First-principles data

polar orthorhombic (Pca21) ZrO2 with Si on 3.12% of the cation sites and Sn on 3.12% of the cation sites, stress-free, one quasi-random Zr30SiSnO64 cell, single domain, axis 1 the long one and 3 along the polarization as counted from fluorite by DFT-LDA (remark: not checked against measurements) -> elastic stiffness coefficient c44 (Voigt notation) 80 GPa, elastic stiffness coefficient c55 (Voigt notation) 75 GPa, elastic stiffness coefficient c66 (Voigt notation) 113 GPa
MoCl4 on Si-terminated tetragonal MoSi2(112) with 7.3 preadsorbed H atoms per nm², slab cell with a surface area of 1.24 nm² by rev-vdW-DF2 -> nearest surface Si distance from adsorbate Mo 2.44 Å, nearest surface Si distance from adsorbate Cl 2.22 Å, d_max(Mo-Cl) within the adsorbate 2.58 Å
sphalerite-type ZnO with Ti occupying 4.17% of the cation sublattice and compensating vacancies occupying 4.17% of it, no applied stress, one SQS realization with cell contents Zn44Ti2O48 by r2SCAN+rVV10 (remark: not checked against measurements) -> lattice constant a 4.543 Å
α-cristobalite SiO2(101) with 2.4 OSiMe3 and 2.4 OH per nm², C atom (in a molecule with no bond to the surface; bonded to 3 H and O; C-O 1.41 Å) of intact adsorbed Hf(OMe)4, coverage 0.61 per nm² by HSE06 ΔSCF on r2SCAN+rVV10 geometries (remark: its lab check passed, but had no case like this; one of several forms of this termination) -> C 1s binding energy (referenced to the vacuum level of the adsorbate-free surface, calibrated to one measured line) 290.61 eV
amorphous In-Ga oxide (In:Ga = 2:1), O atom (bonded to 3 In and 1 Ga; 2.59 Å from the defect) (the lower in coupling of 2 such) at an O vacancy holding two H (charge 0; as two H on metals; the missing O was bonded to 1 In and 2 Ga; nearest metals Ga at 1.9 Å, Ga at 2.0 Å, In at 2.5 Å, In at 3.1 Å and In at 3.3 Å) by r2SCAN meta-GGA (remark: such values missed their lab check; a learned potential made the glass) -> ¹⁷O C_Q -3.11 MHz, electric-field-gradient (EFG) asymmetry η 0.62
amorphous indium zinc oxide with an atomic In:Zn ratio of 1:5, O atom (neighbours Zn at 1.96 Å (which has 4 O), Zn at 1.98 Å (4 O), Zn at 2.06 Å (5 O), In at 2.23 Å (6 O)), defect-free quenched configuration #3, spectral broadening 1 eV, measured ZnO peak used as the energy calibration standard by LAK with a full core hole on r2SCAN geometries (remark: such values missed their lab check; a learned potential made the glass) -> O K-edge XANES onset energy at σ = 0.25 Mb 531.79 eV, normalized first moment of the O K-edge XAS spectrum over 528–548 eV 538.23 eV, O K-edge NEXAFS peak position (1st of 2) 534.4 eV, E_peak (O K-edge XAS, 2nd of 2 peaks) 536.5 eV
pristine (111) facet of Ag, ordered monolayer of the alcohol C8H18O (R-OH → RO* + ½ H2, R = octyl), surface density 3.97 molecules per nm², 2 in each cell by rev-vdW-DF2 (remark: not checked against measurements) -> average reaction energy per adsorbate (uncoated surface and gas as reference, negative = favourable) -0.34 eV, reaction energy per unit area relative to the uncoated surface and gas-phase molecules (negative = favorable) -1.3 eV/nm², work function of the unfunctionalized surface 4.78 eV
hydroxylated wurtzite ZnO(10-10), with 3.0 terminal OH, 3.0 bridging OH and 3.0 H2O per nm², band of the Zn-O stretch of OH bonded to Zn (4 modes per cell), 1.3 nm² cell by DFT (PBEsol) (remark: not checked against measurements; rough, from few k-points) -> sum of the two in-plane components of the infrared intensity per cell 210 km/mol
monoclinic hafnia, Ca_{Hf}–Va_{O} center, O site, CN = 3 (Hf), d_avg = 2.08 Å, M = 1 μB (q = -1), 0 μB (q = -2), metastable at q = -2 by HISS (remark: such values missed their lab check) -> reorganization energy in charge state -1, from the optimized geometry of charge state -2 1.02 eV, S (q = -1, from the q = -2 geometry) 29, 1D effective phonon energy ħΩ, charge -1, -1/-2 CCD 29 meV, reorganization energy in charge state -2, from the optimized geometry of charge state -1 0.95 eV, S (q = -2, from the q = -1 geometry) 27, 1D effective phonon energy ħΩ, charge -2, -1/-2 CCD 28 meV
monoclinic zirconium dioxide in P21/c, N_{O}–N_{O} center, charge-state-specific ground-state geometry by DD-r2SCAN (remark: the supercell may bias an open shell's anisotropy; not checked against measurements) -> rate of change of the formation energy with equibiaxial tensile strain in (001), charge +3, Fermi level at the top of the valence band -5 meV/%, formation energy change per unit tensile strain under [100] uniaxial stress, q = +3, EF at the valence band maximum 46 meV/%
a-InGaZnO (In:Ga:Zn = 2:3:1) with one O atom replaced by F, on a fourfold-coordinated O site with Ga (1.95, 2.12 Å) and In (2.13, 2.30 Å) neighbors in the defect-free host by DD-PBE0 (remark: a learned potential made the glass; not checked against measurements; one site in one model) -> Fermi level, counted upwards from the conduction band minimum, at which the ion takes two electrons and parts into a neutral O vacancy and a distant ion (charge +1) 0.33 eV
a shorted capacitor of polar (Pca21) Hf0.5Zr0.5O2 (001) between W(110) electrodes, 8 cation planes thick, ordered alloy, bcc W strained to fit the film, abrupt single-domain model, polarization counted from cubic fluorite, with Mg in place of all the outermost cations and 1 O removed for each outermost cation at its top interface, polarized toward the top interface by PBEsol on r2SCAN+rVV10 geometries (remark: the same calculation in HSE06 missed its lab check; the film became distorted at an interface) -> EC − EF at the interface that the polarisation points away from 1.37 eV, electron Schottky barrier height with polarization pointing toward the interface 2.07 eV, p-type SBH (polarization away from the interface) 2.68 eV, hole barrier Φh at the interface with positive bound polarization charge 1.97 eV